Within GGA-PBEsol, a Li-on-Ni substitution in Ca2NiAgC in No. 123 (25% Li doping) is found to have a mean density of states in a window of roughly ±0.4 eV centred on E_F of 0.410 states/eV per atom.
D019 WIr3 in No. 194 was studied in BLYP (remark: doubtful), where its mean density of states in a window of roughly ±0.2 eV centred on E_F equals 0.542 states/eV per atom.
Within r²SCAN, S substituting for As (site 3 of 3) in Ga8P5As3 in P1 (1 in 6) is found to have a unit-cell parameter a of 3.915 angstrom, a lattice constant b of 8.725 angstrom, a cell parameter along the c axis of 10.39 angstrom, an average nearest-neighbor distance at the 4-coordinate dopant site of 2.465 angstrom and a ΔV_atom/V_atom of 0.227 %.
A Bi-on-Sn substitution (next to 3 S and 3 Se) in NbSn4S8Se2 in No. 164 (on 1 of 16 sublattice sites) was studied in DFT-LDA, where its mean density of states in a window of roughly ±0.4 eV centred on E_F equals 0.227 states/eV per atom.
A (11-20) slab of CrZrCN in No. 160 (thickness t = 9.4 Å) was studied in GGA-PBEsol (remark: not the ground state; doubtful: the cells may be in different spin or electronic states, so their differences needn't come from the stated change), where its total magnetic moment per atom equals 0.09 μB per atom.
Within r²SCAN, Ga2SSe2 in No. 8 is found to have a ΔE_f of -0.73 eV atom⁻¹.
A (11-20) slab of PtAgCu5Al in No. 160 (thickness t = 8.3 Å) was studied in GGA-PBEsol, where its work function φ equals 4.89 eV.
Within MS-PBEl, NiAg2Cu2Ir2 in No. 8 (remark: doubtful: it includes the strain energy of another functional's geometry) is found to have a ΔE_f of 0.37 eV atom⁻¹.
Within GGA-PBEsol, Ba4Cu4Co2O4SeS3 in No. 38 is found to have an average distance from Se to its 4 nearest neighbors of 2.471 angstrom.
Within DFT-LDA, a neutral As vacancy (site 1 of 4) in Al3As2Sb in Pm (48-atom cell, from the pure elements) (remark: doubtful: it includes the strain energy of another functional's geometry) is found to have a defect formation energy of 3.89 eV.
Within r2SCAN+D3(BJ), a (100) slab of Cd5OS4 in No. 119 (thickness t = 6.1 Å) (remark: doubtful: the cells may differ in a second way, such as a distortion that only some of them made, so their differences needn't come from the stated change) is found to have an E_vac − E_VBM of 5.75 eV.
Within r²SCAN, LiAg3Lu4Te8 in P-3m1 is found to have a directionally averaged hole effective mass (harmonic mean) of 0.247 m_e and a ΔE_mix vs. P-3m1 LiLuTe2 and P-3m1 AgLuTe2 of 1.214 meV per atom.
CsCrVCl6 in No. 149 was studied in GGA-PBEsol, where its ΔE_f equals -1.42 eV atom⁻¹.
Within mBEEF, a neutral vacancy on the vanadium sublattice (next to 1 Cr, 4 Mn and 9 V) in V4CrMn in No. 123 (24-atom simulation cell, with respect to the elemental phases) (remark: doubtful: it includes the strain energy of another functional's geometry) is found to have a defect formation energy of 3.97 eV.
Neutral antisite N on the Al sublattice (site 2 of 3) in Al6N5P in No. 157 (36-atom simulation cell, with respect to the elemental phases) was studied in GGA-PBEsol, where its defect formation energy equals 9.19 eV.
A Pd-on-Pt substitution in TaPt in No. 129 (on 1 of 16 sublattice sites) was studied in HSE12s, where its mean density of states in a window of roughly ±0.4 eV centred on E_F equals 0.364 states/eV per atom.
A (110) slab of Sc2IrCo in No. 225 (thickness t = 8.9 Å) was studied in BEEF-vdW, where its total magnetic moment per atom equals 0.10 μB per atom.
A P-on-Te substitution (next to 4 Zn) in HgZn2S2Te in No. 156 (on 1 of 8 sublattice sites) was studied in PET-OMat-S+D3(BJ) (machine-learned potential), where its substitution energy E_sub equals 0.54 eV.
W2Mo2CrC5 in No. 38 was studied in r²SCAN, where its unit-cell parameter a equals 2.795 angstrom, its lattice constant b equals 2.880 angstrom and its cell parameter along the c axis equals 24.81 angstrom.
Ba2YPdO6 in No. 225 was studied in r2SCAN+SOC, where its mean density of states in a window of roughly ±0.4 eV centred on E_F equals 0.757 states/eV per atom.
Within GGA-PBEsol, the (11-20) surface of Y4ZnC2Bi in P-6m2 (5.4 Å film) is found to have a surface energy σ of 1.30 J/m².
A Bi-on-Nb substitution (site 2 of 2) in Nb2W2S5Te3 in No. 156 (on 1 of 6 sublattice sites) was studied in rVV10, where its mean density of states in a window of roughly ±0.4 eV centred on E_F equals 0.505 states/eV per atom.
Within GGA-PBEsol, a Mg-on-Ti substitution (6-fold site) in alpha-Ti3AlC2 (on 1 of 24 sublattice sites) is found to have a substitution energy E_sub of 3.83 eV.
Pt3In7 in No. 229 was studied in rVV10, where its mean density of states in a window of roughly ±0.4 eV centred on E_F equals 0.251 states/eV per atom.